Computed values

formula	space group	system	theory	remark	result
Ca0.5Bi1.5Ru2O7	Fd-3m	random mixed crystal	DFT (r2SCAN)	-	mixing enthalpy -35.4 meV/atom; solid-solution interaction parameter W -1.038 eV per shared site; ρ 7.87 g cm⁻³; deviation from Vegard's law, (V − V_Vegard)/V_Vegard 0.1 %
Cu2HgSiSe1.5S2.5	Pmn21	random mixed crystal	DFT (r2SCAN)	-	mixing enthalpy 5.4 meV/atom; solid-solution interaction parameter W 0.046 eV per shared site; ρ 5.64 g cm⁻³; deviation from Vegard's law, (V − V_Vegard)/V_Vegard 0.0 %
HfS1.778Se0.222	P-3m1	random mixed crystal	r²SCAN+rVV10	-	mixing enthalpy 1.3 meV/atom; solid-solution interaction parameter W 0.019 eV per shared site; ρ 6.16 g cm⁻³; deviation from Vegard's law, (V − V_Vegard)/V_Vegard 0.3 %
AgIn0.65Al0.35Te2	I-42d	random mixed crystal	r²SCAN+rVV10	-	mixing enthalpy 2.2 meV/atom; solid-solution interaction parameter W 0.038 eV per shared site; ρ 5.75 g cm⁻³; deviation from Vegard's law, (V − V_Vegard)/V_Vegard 0.0 %
Ta1.5Ti0.5GaC	P63/mmc	random mixed crystal	DFT (r2SCAN)	-	mixing enthalpy -31.4 meV/atom; solid-solution interaction parameter W -0.335 eV per shared site; ρ 11.19 g cm⁻³; deviation from Vegard's law, (V − V_Vegard)/V_Vegard -0.2 %
Cr0.5Fe0.5B4	Pnnm	random mixed crystal	DFT (r2SCAN)	-	mixing enthalpy -0.4 meV/atom; solid-solution interaction parameter W -0.009 eV per shared site; net spin magnetic moment per atom 0.02 Bohr magnetons per atom; ρ 4.46 g cm⁻³; deviation from Vegard's law, (V − V_Vegard)/V_Vegard 0.5 %
CuAl0.125Ga0.875Te2	I-42d	random alloy	r²SCAN+rVV10	-	mixing enthalpy 0.2 meV/atom; solid-solution interaction parameter W 0.007 eV per shared site; ρ 5.91 g cm⁻³; deviation from Vegard's law, (V − V_Vegard)/V_Vegard 0.0 %
Nb0.5Ni0.5B	Cmcm	random mixed crystal	DFT (r2SCAN)	The cell didn't keep the structure that is given, since its atoms lie 0.28 Å (rms) from their sites, so its values are those of a distorted form	mixing enthalpy 168.5 meV/atom; solid-solution interaction parameter W 1.348 eV per shared site; ρ 7.21 g cm⁻³; deviation from Vegard's law, (V − V_Vegard)/V_Vegard 4.4 %
Ba2LaNb0.5Bi0.5O6	C2/m	random mixed crystal	DFT (r2SCAN)	-	mixing enthalpy 1.3 meV/atom; solid-solution interaction parameter W 0.052 eV per shared site; ρ 6.60 g cm⁻³; deviation from Vegard's law, (V − V_Vegard)/V_Vegard 0.0 %
Ta0.75Zr2.25AlC2	P63/mmc	random mixed crystal	DFT (r2SCAN)	-	mixing enthalpy -6.0 meV/atom; solid-solution interaction parameter W -0.064 eV per shared site; ρ 7.14 g cm⁻³; deviation from Vegard's law, (V − V_Vegard)/V_Vegard -0.5 %
Co0.75Ga0.25Pt3	Pm-3m	random mixed crystal	DFT (r2SCAN)	-	mixing enthalpy 10.9 meV/atom; solid-solution interaction parameter W 0.232 eV per shared site; net spin magnetic moment per atom 0.58 Bohr magnetons per atom; ρ 18.38 g cm⁻³; deviation from Vegard's law, (V − V_Vegard)/V_Vegard 0.0 %
Ga0.25In0.75TaO4	P2/c	random mixed crystal	DFT (r2SCAN)	-	mixing enthalpy 10.4 meV/atom; solid-solution interaction parameter W 0.332 eV per shared site; ρ 8.23 g cm⁻³; deviation from Vegard's law, (V − V_Vegard)/V_Vegard 0.1 %
CuSc0.9Ga0.1O2	R-3m	random mixed crystal	DFT (r2SCAN)	-	mixing enthalpy 9.5 meV/atom; solid-solution interaction parameter W 0.422 eV per shared site; ρ 4.74 g cm⁻³; deviation from Vegard's law, (V − V_Vegard)/V_Vegard 0.1 %
Al0.254Rh0.746	Fm-3m	random alloy	DFT (r2SCAN)	-	mixing enthalpy -451.2 meV/atom; solid-solution interaction parameter W -2.381 eV per shared site; ρ 10.11 g cm⁻³; deviation from Vegard's law, (V − V_Vegard)/V_Vegard -3.6 %
Sr0.25Ba0.75NbO3	Pm-3m	random mixed crystal	DFT (r2SCAN)	-	mixing enthalpy 0.7 meV/atom; solid-solution interaction parameter W 0.019 eV per shared site; ρ 6.48 g cm⁻³; deviation from Vegard's law, (V − V_Vegard)/V_Vegard 0.0 %
La0.375Y0.625ScO3	Pnma	random mixed crystal	DFT (r2SCAN)	-	mixing enthalpy 11.8 meV/atom; solid-solution interaction parameter W 0.252 eV per shared site; ρ 5.26 g cm⁻³; deviation from Vegard's law, (V − V_Vegard)/V_Vegard 0.2 %
Nb0.733Ti0.267C	Fm-3m	random mixed crystal	DFT (r2SCAN)	-	mixing enthalpy -22.7 meV/atom; solid-solution interaction parameter W -0.232 eV per shared site; ρ 7.03 g cm⁻³; deviation from Vegard's law, (V − V_Vegard)/V_Vegard 0.2 %
In0.896Ga0.104Se	P63/mmc	random mixed crystal	r²SCAN+rVV10	-	mixing enthalpy 4.5 meV/atom; solid-solution interaction parameter W 0.096 eV per shared site; ρ 5.41 g cm⁻³; deviation from Vegard's law, (V − V_Vegard)/V_Vegard 0.1 %
Sc0.25Zr0.75Au3	Pmmn	random mixed crystal	DFT (r2SCAN)	-	mixing enthalpy -0.7 meV/atom; solid-solution interaction parameter W -0.015 eV per shared site; ρ 15.31 g cm⁻³; deviation from Vegard's law, (V − V_Vegard)/V_Vegard 0.0 %
CuAl0.5Ga0.5Te2	I-42d	random alloy	r²SCAN+rVV10	-	mixing enthalpy 0.5 meV/atom; solid-solution interaction parameter W 0.008 eV per shared site; ρ 5.65 g cm⁻³; deviation from Vegard's law, (V − V_Vegard)/V_Vegard 0.0 %
Zr2InN0.5C0.5	P63/mmc	random mixed crystal	DFT (r2SCAN)	-	mixing enthalpy -17.3 meV/atom; solid-solution interaction parameter W -0.277 eV per shared site; ρ 7.18 g cm⁻³; deviation from Vegard's law, (V − V_Vegard)/V_Vegard 0.0 %
Cu2CdSn0.083Ge0.917Se4	I-42m	random mixed crystal	DFT (r2SCAN)	-	mixing enthalpy 0.7 meV/atom; solid-solution interaction parameter W 0.071 eV per shared site; ρ 5.65 g cm⁻³; deviation from Vegard's law, (V − V_Vegard)/V_Vegard 0.0 %
In0.75La1.25O3	Ia-3	random mixed crystal	DFT (r2SCAN)	The cell didn't keep the structure that is given, since its atoms moved up to 0.9 Å from their sites, so its values are those of a distorted form	mixing enthalpy 79.3 meV/atom; solid-solution interaction parameter W 0.845 eV per shared site; ρ 6.28 g cm⁻³; deviation from Vegard's law, (V − V_Vegard)/V_Vegard 0.0 %
FePd0.5Ni0.5	P4/mmm	random alloy	DFT (r2SCAN)	-	mixing enthalpy 25.9 meV/atom; solid-solution interaction parameter W 0.207 eV per shared site; net spin magnetic moment per atom 1.76 Bohr magnetons per atom; ρ 9.20 g cm⁻³; deviation from Vegard's law, (V − V_Vegard)/V_Vegard 0.9 %
Cu3V1.5As0.5O8	P-1	random mixed crystal	DFT (r2SCAN)	-	mixing enthalpy 0.9 meV/atom; solid-solution interaction parameter W 0.033 eV per shared site; net spin magnetic moment per atom 0.00 Bohr magnetons per atom; ρ 4.63 g cm⁻³; deviation from Vegard's law, (V − V_Vegard)/V_Vegard 0.0 %
Bi1.733Ga0.267Te3	R-3m	random mixed crystal	r²SCAN+rVV10	-	mixing enthalpy 6.6 meV/atom; solid-solution interaction parameter W 0.144 eV per shared site; ρ 7.30 g cm⁻³; deviation from Vegard's law, (V − V_Vegard)/V_Vegard 2.7 %
Ca2Ga1.786Al0.214O5	Ima2	random mixed crystal	DFT (r2SCAN)	-	mixing enthalpy 0.2 meV/atom; solid-solution interaction parameter W 0.011 eV per shared site; ρ 4.47 g cm⁻³; deviation from Vegard's law, (V − V_Vegard)/V_Vegard -0.1 %